Calculated properties

r2SCAN run on CaNi4Zn in Cmmm, B_i finished: B binding energy (one added atom) = -0.04 eV, excess volume of the cell with one added B atom over the pristine cell = 11.1 Å³, total magnetic moment of the cell with one extra B atom relative to the pristine cell = 0.38 Bohr magnetons
r2SCAN run on Ti3Zn2Ga in Cmmm finished: volume per atom = 15.5 Å3/atom
HSE06 run on La7Ga16RuO36 in P1 finished: calculated VBM–CBM gap = 2.63 eV
r2SCAN+rVV10 run on AgZn2AlSe4(102) in I-42m finished: specific surface energy = 0.55 J/m^2
r2SCAN run on TiSiO4 in F-43m finished: density ρ = 1.89 g/cm³, energy relative to the most stable decomposition products = 85 meV per atom, E_coh per atom = 6.54 eV per atom
r2SCAN run on ThCu2Ge2 in I4/mmm finished: volume per atom = 17.5 Å3/atom
r2SCAN+rVV10 run on Ag13Ga2 in P-1 finished: elongation of the Wulff polyhedron = 1, flatness of the Wulff construction = 1.01, ⟨γ⟩_Wulff = 1.20 J/m^2, formation energy at a particle size of 5 nm = 0.159 eV per atom, ECS sphericity = 0.94
PBEsol run on BaPd3Cu2 in P6/mmm, neutral Ba vacancy, Ba-rich finished: ΔE_f = 4.41 eV
HSE06 run on cuprous aluminate in I-42d finished: magnetic moment = 0.00 μB/atom
r2SCAN+rVV10 run on wurtzite-stannite Ag2HgSnSe4 finished: shear modulus = 11 GPa, Young's modulus = 30 GPa
r2SCAN run on gamma-Bi2MoO6 finished: bulk modulus B = 45 GPa
r2SCAN run on Ti8Sb in R-3 finished: maximum atomic magnetic moment μ_max = 1.03 Bohr magnetons, magnetization = 0.48 T, absolute spin polarisation at the Fermi level = 14 %